compound & symmetry & theory & result \\
\hline
trigonal InN2Y & P3m1, trigonal & GGA-PBEsol & density 5.823 g cm⁻³; average nearest-neighbor distance 2.186 angstrom; length of lattice vector a 3.709 angstrom; c-axis lattice parameter 5.547 angstrom; average distance from the In site to its 4 nearest neighbors 2.197 angstrom \\
rhombohedral B2PSb & R3m, rhombohedral & r²SCAN & density 4.878 g cm⁻³; average nearest-neighbor distance 2.052 angstrom; length of lattice vector a 3.474 angstrom; c-axis lattice parameter 34.07 angstrom; average distance from the B site to its 4 nearest neighbors 2.130 angstrom \\
tetragonal Ga2MgSe4 & P-42m, tetragonal & HSE & density 4.449 g cm⁻³; average nearest-neighbor distance 2.453 angstrom; length of lattice vector a 5.491 angstrom; c-axis lattice parameter 5.936 angstrom; average distance from the Se site to its 3 nearest neighbors 2.479 angstrom \\
monoclinic CaMo2O5 & P21/m, monoclinic & GGA-PBEsol & density 5.084 g cm⁻³; average nearest-neighbor distance 1.939 angstrom; length of lattice vector a 5.237 angstrom; unit-cell parameter b 3.306 angstrom; c-axis lattice parameter 11.77 angstrom; cell angle beta (conventional cell) 90.03 ° \\
GaAl4N5 & I-4 & r²SCAN & density 3.876 g cm⁻³; average nearest-neighbor distance 1.896 angstrom; length of lattice vector a 6.948 angstrom; c-axis lattice parameter 4.396 angstrom; average distance from the N site to its 4 nearest neighbors 1.903 angstrom \\
orthorhombic K2O6RuSc & Amm2, orthorhombic & r²SCAN & density 3.437 g cm⁻³; average nearest-neighbor distance 2.018 angstrom; length of lattice vector a 3.779 angstrom; unit-cell parameter b 7.431 angstrom; c-axis lattice parameter 11.02 angstrom; mean distance between the Sc site and its first-shell neighbors 1.901 angstrom \\
orthorhombic Al3As6GaIn2 & C222, orthorhombic & r²SCAN & density 4.674 g cm⁻³; average nearest-neighbor distance 2.493 angstrom; length of lattice vector a 5.819 angstrom; unit-cell parameter b 17.45 angstrom; c-axis lattice parameter 5.808 angstrom; average distance from the As site to its 4 nearest neighbors 2.520 angstrom \\
CaMg2Te3 & Cmcm & r²SCAN & density 3.800 g cm⁻³; average nearest-neighbor distance 2.853 angstrom; length of lattice vector a 15.06 angstrom; unit-cell parameter b 8.741 angstrom; c-axis lattice parameter 6.258 angstrom; mean separation ⟨d⟩ between magnesium and its 4 closest neighbors 2.896 angstrom \\
In2Al5Sb4As3 & R3m & r²SCAN & density 4.534 g cm⁻³; average nearest-neighbor distance 2.566 angstrom; length of lattice vector a 4.307 angstrom; c-axis lattice parameter 73.62 angstrom; average distance from the Sb site to its 4 nearest neighbors 2.675 angstrom \\
trigonal I6PbTlY & P312, trigonal & r²SCAN & density 4.976 g cm⁻³; average nearest-neighbor distance 3.117 angstrom; length of lattice vector a 8.048 angstrom; c-axis lattice parameter 7.507 angstrom; average distance from the Pb site to its 6 nearest neighbors 3.230 angstrom \\
tetragonal Cs2F5Ni & P4/mmm, tetragonal & HSE & density 4.058 g cm⁻³; average nearest-neighbor distance 2.165 angstrom; length of lattice vector a 6.450 angstrom; c-axis lattice parameter 4.126 angstrom; average distance from the Ni site to its 4 nearest neighbors 1.807 angstrom \\
trigonal ordered Ta0.5Nb1.5CP & P3m1, trigonal & r²SCAN & density 8.321 g cm⁻³; average nearest-neighbor distance 2.310 angstrom; length of lattice vector a 3.302 angstrom; c-axis lattice parameter 11.54 angstrom; average distance from the Ta site to its 3 nearest neighbors 2.211 angstrom \\